Calculations on NO* dissociation to N* and O* on the Al/Ru-terminated RuAl(110) surface with harmonic transition-state theory on RPBE//rev-vdW-DF2 yield a decadic logarithm of the forward rate coefficient in s⁻¹ at 200 °C of 5.6, a decadic logarithm of the forward rate coefficient in s⁻¹ at 300 °C of 6.8, a decadic logarithm of the forward rate coefficient in s⁻¹ at 400 °C of 7.5 and a log10(k<sub>rev</sub>/s⁻¹) at 300 °C, per site at unit coverages of -6.4.

Calculations on a hydroxyl's H at interstitial H (charge +1) in amorphous oxide with a metal composition of In:Ga:Zn = 2:2:1 with HSE06 on r2SCAN geometries (remark: such values missed their lab check, which had only other elements; a learned potential made the glass; some sites include a lasting rearrangement of the glass) yield an avg. absolute ²H QCC (C_Q, 33 sites) of 0.233 MHz, a smallest absolute ²H quadrupole coupling constant C_Q among 33 sites of 0.124 MHz, an upper end of the range of ²H C_Q magnitudes at 33 sites of 0.300 MHz and a spread (1 s.d.) in the absolute value of the nuclear quadrupole coupling constant C_Q of ²H among 33 sites of 0.042 MHz.